Within HSE06//r²SCAN+rVV10, the reaction O(surface) + F2(g) → 2 F(surface) + 1/2 O2(g) on surface obtained from bare a-HfO2 by exchanging 2.5 O per nm² for 2 F apiece (1.20 nm² cell) (remark: not checked against measurements; a rebuilt layer, which a real surface needn't reach; one patch of a glass that a learned potential made) is found to have an average reaction energy from zero to this coverage of -5.46 eV. Within r²SCAN, an O atom (bonded to 2 In and 2 Zn; to 2 In and 1 Zn without the defect; 2.79 Å from the defect) at interstitial H (charge -1; as H on metal; nearest metals Ga at 1.6 Å, Zn at 2.5 Å, Ga at 2.7 Å, In at 2.9 Å and In at 3.3 Å) in amorphous In-Ga-Zn oxide (In:Ga:Zn = 1:4:1) (remark: not checked against measurements; a learned potential made the glass; usually not the lowest form at this charge; without the cell's charged background, about 0.2 eV higher per unit of positive charge; with the core hole its sign may differ) is found to have a ΔE_B(O 1s, initial state) with respect to the pristine-film O average of 0.08 eV and an O 1s binding energy shift in the initial-state approximation, relative to the same atom without the defect of 0.07 eV. Within r²SCAN+rVV10, Mg3 cluster on W(110) (unreacted with the surface) (remark: this method missed its lab check; a much lower form may have been missed; the program warned about an electronic state) is found to have an energy of the heaped or upright form less the flat-lying form of 4.02 eV. the fragmentation of adsorbed W(OH)F4 into WF4 and OH adspecies on Si-terminated t-WSi2(112) was studied in rev-vdW-DF2 (remark: this method missed its lab check), where its forward activation barrier from the adsorbed reactant equals 0.23 eV. H interstitial in amorphous In-Ga-Zn-O (In:Ga:Zn = 2:1:2) (161-atom sample no. 1) was studied in HSE06 (remark: a learned potential made the glass; not checked against measurements; the RPA puts such levels lower in energy), where its E_c − E(+1/-1) between the ground-state sites of the two charge states (q = -1: hydride only) equals -1.08 eV. Within rev-vdW-DF2//r²SCAN+rVV10, the reaction 1/2 Br2(g) → Br(surface) on Cu(110) + 8.4 Br/nm² (adsorbed on the bare surface) (0.72 nm² cell) (remark: r2SCAN+rVV10 missed its lab check) is found to have an average reaction energy from zero to this coverage of -1.77 eV and an incremental reaction energy, averaged from 5.6 per nm² up to this coverage of -1.20 eV. Within transition-state theory on HSE06-D3(BJ)//r²SCAN+rVV10, the etch step (*Si)3Si• + NF3(g) → (*Si)3SiF + NF2(g) (the dangling bond taking F from NF3) on Si(111), with one H on each top Si atom (1.15 nm² cell) (remark: this method missed its lab check on barriers; semilocal DFT tends to lower or remove radicals' barriers) is found to have a log10 of the rate of passage through the TS in s⁻¹ per free site from the gas-phase reactant at 1 Torr and 25 °C of -0.5, a log10 of the rate of passage through the TS in s⁻¹ per free site from the gas-phase reactant at 1 Torr and 250 °C of 1.0, a log10 of the rate of passage through the TS in s⁻¹ per free site from the gas-phase reactant at 1 Torr and 600 °C of 2.1 and a log10 of the rate constant in s⁻¹ for passage from the adsorbed state through the TS at 25 °C of 8.3. The (210) facet of titanium monosilicide (TiSi) (Pnma, No. 62) (outer planes as cut: Ti2/Ti2/Si2/Si2 at depths of 0.0/0.5/0.6/2.3 Å, axes: 6.5 × 3.6 × 5.0 Å) was studied in r²SCAN+rVV10//rev-vdW-DF2 (remark: not checked against measurements), where its surface energy σ (at mid-range chemical potentials) equals 3.3 J/m^2. Within scalar-relativistic MP2, the Al–Ni pair (neutral atoms, isolated) (lowest electronic state found, relative to the separate atoms) (remark: not checked against measurements) is found to have a pair potential V(r) at r = 0.2 Å of 6966.3 eV, a pair potential V(r) at r = 0.25 Å of 4444.1 eV, a pair potential V(r) at r = 0.3 Å of 2902.9 eV, a pair potential V(r) at r = 0.35 Å of 1957.6 eV, a pair potential V(r) at r = 0.4 Å of 1366.9 eV and a pair potential V(r) at r = 0.45 Å of 980.3 eV. Within r²SCAN + Boltzmann transport with electron-phonon scattering, SrSn (Cmcm) (axes c < a < b) (remark: this method missed its lab check on Hall coefficients for a constant mean free path; so anisotropic that a polycrystal's value can lie far from the mean) is found to have an ordinary R_H at 295 K (H ∥ a, low-field limit, negative if electron-like) of -13.4 ×10⁻¹⁰ m³/C, a low-field ordinary Hall constant at 295 K for a field applied along the b direction (positive if hole-like) of 15.9 ×10⁻¹⁰ m³/C, an ordinary weak-field Hall coefficient at 295 K with the field along the c axis (negative for electron-like carriers) of -0.049 ×10⁻¹⁰ m³/C and a directional mean of the ordinary Hall coefficient for ω_cτ ≪ 1 at 295 K (R_H < 0 for electrons) of 0.823 ×10⁻¹⁰ m³/C. rhodium (Rh) (Fm-3m, No. 225) (in shear on (001) along [100], other stresses relaxed) was studied in r²SCAN, where its lowest phonon frequency at 12.2% shear strain (small-supercell wavevectors, translational modes excluded, negative if imaginary) equals 1.31 THz. gaseous Sn(tBu)(NMe2)3 (name: (tert-butyl)tris(dimethylamido)tin) was studied in r²SCAN-D4//ωB97X-D3(BJ) (remark: not checked against measurements), where its IP_vert equals 6.65 eV, its adiabatic ionization energy equals 6.63 eV, its adiabatic electron affinity (EA_a) equals 0.40 eV and its anion vertical electron detachment energy (VEDE) equals 1.20 eV. Within rev-vdW-DF2, the transformation of surface-bound Ta(NH2)F3 into surface-bound Ta(HF)(NH)F2 on the nitrogen-terminated (10-11) face of epsilon-TaN (remark: this method missed its lab check) is found to have a forward activation barrier from the adsorbed reactant of 2.05 eV. dissociative electron ionisation of an isolated CoI(CO)3 molecule giving neutral Co(CO)3, I⁺ and 2 outgoing electrons was studied in r²SCAN-D4//ωB97X-D3(BJ) (remark: not checked against measurements; includes a large, rough spin-orbit shift; a ground state's spin is unsure), where its thermodynamic threshold energy at 0 K equals 12.67 eV. A carbon-for-nitrogen substitution in aluminum nitride (AlN) (charge +1, spin 1, about C1 symmetry, nucleus: Al with 3 N at 1.86 to 1.89 Å and 1 C at 1.97 Å, 1.97 Å from the atom with the most spin) was studied in DD-PBE0 on HSE06 geometries (remark: the sign means little, as η is near 1), where its ²⁷Al C_Q equals -3.19 MHz. Within scalar-relativistic r²SCAN, the Te–I pair (neutral atoms, isolated) (lowest electronic state found, spin-unrestricted) is found to have a N↑ − N↓ at 1.5 Å separation of 1, a N↑ − N↓ at 1.6 Å separation of 1, a N↑ − N↓ at 1.8 Å separation of 1, a N↑ − N↓ at 2 Å separation of 1, a N↑ − N↓ at 2.2 Å separation of 1 and a N↑ − N↓ at 2.4 Å separation of 1. Within PBE0-D3(BJ)//ωB97X-D3(BJ), the gas-phase dipolar dissociation e⁻ + Ge(SiH3) → Ge⁺ + SiH3⁻ + e⁻ (remark: not checked against measurements) is found to have a thermodynamic threshold energy at 0 K of 8.87 eV. the surface reaction CHNC(CH3)NC(ads) + O(ads) → CNC(CH3)NC(ads) + OH(ads) on Ni(111) was studied in rev-vdW-DF2, where its C-H separation at the saddle point for the dissociating bond equals 1.38 angstrom, its d(H–O) at the transition state for the incipient bond equals 1.41 angstrom, its magnitude of the imaginary frequency at the transition state in the rigid-slab approximation equals 1351 cm-1, its Bader charge on the adsorbate in the transition state (net) equals -1.39 e and its zero-point vibrational energy correction to the forward reaction barrier equals -0.18 eV. Within r²SCAN+rVV10, beryllium- and titanium-codoped wurtzite AlN, with 8.33% and 8.33% of cation sites occupied, respectively (stress-free, one quasi-random Al40Be4Ti4N48 cell, single domain) is found to have a clamped-ion piezoelectric constant e33 of -0.52 C/m², an internal-strain contribution to the piezoelectric constant e33 of 2.28 C/m² and a clamped-ion elastic modulus C33 of 452 GPa. Within r²SCAN on HSE06 geometries, the nitrogen interstitial in ordered Hf0.5Zr0.5O2 (Pc, No. 7) (polar orthorhombic phase, Hf and Zr in alternate (001) planes, charge 0, spin 1/2, about C1 symmetry, nucleus: Zr with 7 O at 2.02 to 2.25 Å and 1 N at 2.89 Å, 2.89 Å from the atom with the most spin) (remark: the isotropic part lacks core polarization; in a test radical the isotropic part was over 25% off the all-electron value) is found to have a b(⁹¹Zr) (axial hf coupling, A∥ = a + 2b) of -1.64 MHz. silicon-doped Hf0.5Zr0.5O2, antipolar orthorhombic phase (Pbca), dopant concentration 6.25% of cation sites (clamped to the polar phase's (111) plane at +1% biaxial strain, in its own lowest orientation, one quasi-random Hf15Zr15Si2O64 cell) was studied in LDA (remark: not checked against measurements), where its shortest axis of the pseudocubic unit cell equals 4.989 angstrom, its intermediate-length cell edge in the pseudocubic setting equals 5.021 angstrom and its longest pseudocubic lattice parameter equals 5.193 angstrom. the gas-phase reaction InMe3(py) → InMe3 + pyridine (py: pyridine) was studied in a collision-limit estimate on ωB97M-V//PBE0-D3(BJ) (remark: not checked against measurements), where its upper bound on log10(k∞/s⁻¹) at 200 °C equals 10.1, its upper bound on log10(k∞/s⁻¹) at 300 °C equals 11.4 and its upper bound on log10(k∞/s⁻¹) at 400 °C equals 12.4. the gas-phase dissociation CF2Br → CFBr + F was studied in ωB97M-V//ωB97X-D3(BJ) (remark: not checked against measurements), where its ΔE_diss(0 K) equals 3.99 eV. Tricarbonyl(trimethylenemethane)ruthenium adsorbed on a full inhibitor layer of (dimethylamino)dimethyl(octyl)silane (bound by SiMe2(nOct)(NMe2) + H* → SiC10H23* + C2H7N; 0.7 per nm²) on methylated amorphous SiO2 (a model of SiOCH), with 2.8 Si-CH3 and 1.4 OH per nm² (1.45 nm² cell) was studied in ωB97M-V//r²SCAN+rVV10 (remark: not checked against measurements; one patch of a glass that a learned potential made; the slab may have a lower form), where its energy change on adsorption of the intact molecule (negative if bound) equals -0.59 eV.